Computed values

AgTi<sub>3</sub> in Pm-3n by rSCAN -> computed energy gap 0.00 eV
BaCaZrPbO6 in #12, 2/2 SL by r2SCAN+rVV10 -> computed energy gap 2.68 eV